{"formula": "FePt₉Rh₂", "sg": "No. 123", "xc": "r²SCAN", "D(E) averaged from about 0.4 eV below to about 0.4 eV above E_F [states/eV per atom]": 1.159, "degree of spin polarisation around E_F [%]": -4.51, "maximum local spin moment [μB]": 3.581}
{"formula": "Fe₄Ge₃Si", "sg": "No. 146", "xc": "HSE", "D(E) averaged from about 0.4 eV below to about 0.4 eV above E_F [states/eV per atom]": 0.268, "degree of spin polarisation around E_F [%]": -13.01, "maximum local spin moment [μB]": 2.516}
{"formula": "CoIr₂Mo₂Si₄", "sg": "No. 44", "xc": "BEEF-vdW", "D(E) averaged from about 0.4 eV below to about 0.4 eV above E_F [states/eV per atom]": 0.532}
{"formula": "Mg3Y3PtPd2", "sg": "P31m", "case": "Sn substituting for Mg, 1 in 9", "xc": "r2SCAN+SOC", "D(E) averaged from about 0.4 eV below to about 0.4 eV above E_F [states/eV per atom]": 0.639}
{"formula": "Co3Pd5Ni2", "sg": "P3m1", "case": "Ag substituting for Ni (site 1 of 2), 16.7% Ag", "xc": "r²SCAN", "D(E) averaged from about 0.4 eV below to about 0.4 eV above E_F [states/eV per atom]": 1.039, "degree of spin polarisation around E_F [%]": -61.78, "total spin moment per cell [μB]": 25.96, "maximum local spin moment [μB]": 2.176}
{"formula": "AlHf₄InN₂", "sg": "No. 38", "xc": "GGA-PBEsol", "D(E) averaged from about 0.4 eV below to about 0.4 eV above E_F [states/eV per atom]": 0.337}
{"formula": "Co₃Cu₇Pt₂", "sg": "No. 10", "xc": "r²SCAN", "D(E) averaged from about 0.4 eV below to about 0.4 eV above E_F [states/eV per atom]": 0.452, "degree of spin polarisation around E_F [%]": -34.73, "maximum local spin moment [μB]": 2.042, "ΔH_mix relative to Co₅Cu₇ (Cmmm) and Pt₅Cu₇ (Cmmm) [meV atom⁻¹]": -52.03}
{"formula": "CGa₆Ti₁₀", "sg": "No. 162", "xc": "r²SCAN", "D(E) averaged from about 0.4 eV below to about 0.4 eV above E_F [states/eV per atom]": 0.843}
{"formula": "A15 GeNb₃", "sg": "No. 223", "case": "point defect Li_Ge, 12.5% Li", "xc": "GGA-PBEsol", "remark": "doubtful: the average over energy may be far from the value at the Fermi level itself, and can even change the other way", "D(E) averaged from about 0.4 eV below to about 0.4 eV above E_F [states/eV per atom]": 1.113}
{"formula": "NbWSe3Te", "sg": "P3m1", "case": "neutral Te vacancy (site 2 of 2), 48-atom cell", "xc": "HISS", "remark": "doubtful: the cells may differ in a second way, such as a distortion that only some of them made, so their differences needn't come from the stated change", "D(E) averaged from about 0.4 eV below to about 0.4 eV above E_F [states/eV per atom]": 0.317}
{"formula": "RhPt", "sg": "P4/nmm", "xc": "r2SCAN+SOC", "D(E) averaged from about 0.4 eV below to about 0.4 eV above E_F [states/eV per atom]": 1.398}
{"formula": "RuAgCuO4", "sg": "Imma", "case": "neutral Ag vacancy, 28-atom cell", "xc": "r²SCAN", "D(E) averaged from about 0.4 eV below to about 0.4 eV above E_F [states/eV per atom]": 0.343, "degree of spin polarisation around E_F [%]": 10.80, "total spin moment per cell [μB]": 7.911, "maximum local spin moment [μB]": 1.521}
{"formula": "Al₃Ir₂NiTi₃", "sg": "No. 189", "xc": "HSE", "D(E) averaged from about 0.4 eV below to about 0.4 eV above E_F [states/eV per atom]": 0.155}
{"formula": "Ti10PdSb5", "sg": "C2", "case": "neutral Ti-on-Sb antisite (next to 10 Ti), 32-atom cell", "xc": "r²SCAN", "D(E) averaged from about 0.4 eV below to about 0.4 eV above E_F [states/eV per atom]": 0.925}
{"formula": "Br₅ClIrLi₂", "sg": "No. 1", "xc": "optPBE-vdW", "D(E) averaged from about 0.4 eV below to about 0.4 eV above E_F [states/eV per atom]": 0.704, "ΔH_mix relative to Li₂IrCl₆ (R-3) and Li₂IrBr₆ (R-3) [meV atom⁻¹]": 0.860}
{"formula": "MgCrFe2B4", "sg": "Pmmm", "case": "C substituting for B (3-fold site), 1 in 16", "xc": "HSE", "D(E) averaged from about 0.4 eV below to about 0.4 eV above E_F [states/eV per atom]": 0.193, "degree of spin polarisation around E_F [%]": -16.48, "total spin moment per cell [μB]": 27.02, "maximum local spin moment [μB]": 2.570}
{"formula": "Al₆NbV", "sg": "No. 123", "case": "neutral point defect Va_Al (next to 8 Al and 4 V), 32-atom cell", "xc": "r2SCAN+SOC", "D(E) averaged from about 0.4 eV below to about 0.4 eV above E_F [states/eV per atom]": 0.381}
{"formula": "Mo₅N₈V₃", "sg": "No. 164", "case": "point defect As_N (next to 3 Mo and 3 V), 1 in 16", "xc": "GGA-PBEsol", "D(E) averaged from about 0.4 eV below to about 0.4 eV above E_F [states/eV per atom]": 0.478}
{"formula": "N₄NbTaV₂", "sg": "No. 187", "case": "point defect O_N (next to 3 Ta and 3 V), 1 in 16", "xc": "OFR2", "D(E) averaged from about 0.4 eV below to about 0.4 eV above E_F [states/eV per atom]": 0.289}
{"formula": "Hf6MnAs2", "sg": "P-62m", "case": "Si substituting for As, 1 in 6", "xc": "HSE", "D(E) averaged from about 0.4 eV below to about 0.4 eV above E_F [states/eV per atom]": 0.442, "degree of spin polarisation around E_F [%]": 19.66, "total spin moment per cell [μB]": 10.57, "maximum local spin moment [μB]": 3.541}
{"formula": "La₃LiO₁₂Ti₄", "sg": "No. 8", "xc": "HISS", "D(E) averaged from about 0.4 eV below to about 0.4 eV above E_F [states/eV per atom]": 0.185}
{"formula": "AlGe₂La₂", "sg": "No. 127", "case": "neutral point defect Vac_Ge, 30-atom cell", "xc": "HSE", "D(E) averaged from about 0.4 eV below to about 0.4 eV above E_F [states/eV per atom]": 0.404}
{"formula": "YWO4", "sg": "Cmmm", "case": "neutral O vacancy (3-fold site), 24-atom cell", "xc": "r²SCAN", "D(E) averaged from about 0.4 eV below to about 0.4 eV above E_F [states/eV per atom]": 0.245}
{"formula": "Al₄CuNiRu₄", "sg": "No. 83", "xc": "GGA-PBEsol", "D(E) averaged from about 0.4 eV below to about 0.4 eV above E_F [states/eV per atom]": 0.718, "ΔH_mix relative to CuAl₂Ru₂ (P4/m) and NiAl₂Ru₂ (P4/m) [meV atom⁻¹]": -3.152}